- zirconium boride (space group P6/mmm, #191), Clᵢ, energetically preferred site, Cl with 2 neighboring B: r2SCAN closest Cl-B contact 1.67 Å, distance from Cl to the nearest ideal B lattice site 1.07 Å
- α-cristobalite SiO2(101) with 4.9 single silanols per nm², band of the C-H stretch of CH2 bonded to two C (the higher in wavenumber of 2 such; one mode per cell) at the reacting site after the step Ru(chd)(CO)3 → Ru(chd)(CO)2* + CO (chd = 1,3-cyclohexadiene), 1.6 nm² cell: rev-vdW-DF2 (remark: such values missed their lab check in r2SCAN+rVV10; the product may have lower forms) harmonic wavenumber 2962 cm-1
- surface reaction CH₂NCH_ads → CHNCH_ads + H_ads on single-crystal Pt(111): rev-vdW-DF2 d_TS(C-H), breaking bond 1.56 Å, imaginary frequency of the transition state (magnitude, rigid slab) 835 cm-1, net Bader charge of the adsorbate at the transition state 0.05 e, ΔZPE‡ (forward) -0.17 eV
- Si-H oxidation in Si(OSiH₃)₃-H by aqueous H₂SO₅ (Si native oxide cluster model), nonconcerted oxidation, 3 additional explicit H₂O, 1 M preformed etchant complex: ωB97M-V/SMD//B3LYP-D4 (remark: this method missed its lab check) E_elec(RC) rel. to isolated reactants -30.5 kJ/mol, electronic energy ΔE of the addition intermediate referenced to the free reactants 21.8 kJ/mol, electronic energy of the second transition state relative to the separated reactants (H-O forms, Si-H breaks, O-O breaks and 2 H transfers) 62.6 kJ/mol, product complex (PC) electronic energy relative to infinitely separated reactants -503.5 kJ/mol